Simulation summary

a-Si:H (10% H, H₁₂Si₁₀₈ cell), reaction Si-Si + H2 → Si-H + H-Si of one molecule with one Si-Si bond, at one 2.34 Å bond picked for a low transition state, with the attacked Si bonded to 4 Si, and the leaving Si to 4 Si at angles of 93°, 104° and 139° to the bond, with the molecule beside it, before it reacts by r2SCAN+rVV10 (remark: a learned potential made the glass) -> attacked-Si Bader charge -0.02 e, partial charge (Bader) on the leaving Si 0.07 e, Bader charge of the molecule's attacking hydrogen -0.06 e, q_Bader(transferred H) -0.02 e
amorphous Si3N4, reaction Si-N + H2S → Si-SH + H-N of one molecule with one Si-N bond, at one 1.78 Å bond picked for a low transition state, with the attacked Si bonded to 4 N, and the leaving N to 3 Si at angles of 116° and 125° to the bond, in the product by r2SCAN+rVV10 (remark: a learned potential made the glass; other bonds change too; the molecule splits at another bond first; the attacked bond doesn't fully break) -> attacked-Si Bader charge 2.99 e, partial charge (Bader) on the leaving N -1.95 e, Bader charge of the molecule-derived S -0.74 e, q_Bader(transferred H) 0.41 e
OSG (SiCOH) with one methyl group per Si atom (modeled as Si₂₂C₂₂O₃₃H₆₆), reaction Si-O + H2O → Si-OH + H-O of one molecule with one Si-O bond, transition state of attack on Si bonded to 3 O and 1 C at one representative 1.63 Å bond, displacing O bonded to 2 Si at 148° to that bond by r2SCAN+rVV10 (remark: the glass is a bond-switching model) -> attacked-Si Bader charge 3.14 e, partial charge (Bader) on the leaving O -1.54 e, Bader charge of the molecule-derived O -1.38 e, q_Bader(transferred H) 0.66 e
porous carbon-doped oxide (SiCOH) with a methyl-to-silicon ratio of 2:3 (Si₂₇C₁₈O₄₅H₅₄ supercell), reaction Si-CH3 + H2O → Si-OH + CH4 of one molecule with one Si-CH3 bond, final state, single site selected for low ETS, initially d(Si–C) = 1.83 Å, attacked Si bonded to 3 O + 1 C, leaving C to 3 H + 1 Si at θ = 110°, 110°, 112° from this bond by r2SCAN+rVV10 (remark: the glass is a bond-switching model) -> attacked-Si Bader charge 3.26 e, Bader charge of the molecule-derived O -1.45 e
amorphous hydrogenated silicon nitride (SiN:H) with 20 atomic percent hydrogen (simulation cell Si₄₄N₆₂H₂₆), reaction Si-H + HBr → Si-Br + H2 of one molecule with one Si-H bond, at one 1.48 Å bond picked for a low transition state, with the attacked Si bonded to H at 1.48, N at 1.72, N at 1.73 and N at 1.75 Å, and the leaving H to 1 Si, in the product by r2SCAN+rVV10 (remark: the glass is a bond-switching model) -> attacked-Si Bader charge 3.00 e, Bader charge of the molecule-derived Br -0.70 e
a-Si₂N₂O, reaction Si-N + H2 → Si-H + H-N of one molecule with one Si-N bond, at one 1.88 Å bond picked for a low transition state and for a low product, with the attacked Si bonded to 4 N, and the leaving N to 3 Si at angles of 89° and 156° to the bond, in the product by r2SCAN+rVV10 (remark: a learned potential made the glass) -> attacked-Si Bader charge 3.00 e, partial charge (Bader) on the leaving N -2.01 e, Bader charge of the molecule's attacking hydrogen -0.67 e, q_Bader(transferred H) 0.45 e
amorphous fluorinated silicon oxide (SiOF) with 7 at.% fluorine (simulation cell Si₃₆F₈O₆₈), reaction Si-F + HBr → Si-Br + HF of one molecule with one Si-F bond, at one 1.58 Å bond picked for a low transition state, with the attacked Si bonded to 1 F and 3 O, and the leaving F to 1 Si, in the product by r2SCAN+rVV10 (remark: the glass is a bond-switching model) -> attacked-Si Bader charge 3.15 e, Bader charge of the molecule-derived Br -0.69 e
amorphous SiO2 with one OH group to six Si (modelled as Si36O75H6), reaction Si-O + H2 → Si-H + H-O of one molecule with one Si-O bond, at one 1.63 Å bond picked for a low product, with the attacked Si bonded to 4 O, and the leaving O to 2 Si at an angle of 125° to the bond, in the product by r2SCAN+rVV10 (remark: the glass is a bond-switching model) -> attacked-Si Bader charge 3.12 e, partial charge (Bader) on the leaving O -1.46 e, Bader charge of the molecule's attacking hydrogen -0.66 e, q_Bader(transferred H) 0.66 e